When Sr₂Cd₄AlInSi₂ (space group C2) (at p = 1.5 GPa) is calculated with PET-OMAD-S (machine-learned potential) (remark: without LO-TO splitting), the ω_max(Γ) is 333 cm-1. We ran HSE on Ca2Au2PSb (space group P3m1) (at 1 GPa) (remark: without LO-TO splitting) and found that its ω_max(Γ) is 226 cm-1. When Al4P3N (space group R3m) is calculated with GGA-PBEsol, the electron effective mass is 0.18 m₀. We ran HISS+SOC on TiSe (titanium monoselenide) (space group P-6m2) (in the unit cell of TiS) and found that its frequency of the lowest Γ-point optical mode (negative values denote imaginary frequencies) is 369.9 cm-1. When Sn2C (space group I-4m2) is calculated with r²SCAN, the volume per atom is 22 Å^3/atom. We ran HSE on Ba2HFCl2 (space group P-4m2) and found that its frequency of the lowest Γ-point optical mode (negative values denote imaginary frequencies) is 79.52 cm-1. We ran MACE-MPA-0 (machine-learned potential) on ordered SnSe₀.₅S₁.₅ (space group R-3m) and found that its volume per atom is 25 Å^3/atom. When the magnesium gallium lead nitride MgGa₂PbN₄ (space group I-42m) is calculated with r²SCAN, the incompressibility is 151 GPa. When CaSnN2 (space group I-42d) is calculated with LDA, the frequency of the lowest Γ-point optical mode (negative values denote imaginary frequencies) is 160.0 cm-1. We ran optPBE-vdW on BaNi2P2 (space group I4/mmm) and found that its volume per atom is 19 Å^3/atom. We ran r²SCAN on Ba₃In₂As₃P (space group C2) (at p = 2 GPa) (remark: without LO-TO splitting) and found that its ω_max(Γ) is 312 cm-1. We ran LAK on NiAs-type AlP (space group P63/mmc) and found that its volume per atom is 16 Å^3/atom.